Calculations on rock salt TiC with MACE-MPA-0 (machine-learned potential) yield a K0 of 275 GPa. In experiments on it, the bulk modulus is 242 GPa (cubic, polycrystal, 293 K).
With PET-OMat-S (machine-learned potential), we obtain for Sc2InGaAl2N6 (P1) a K0 of 186 GPa.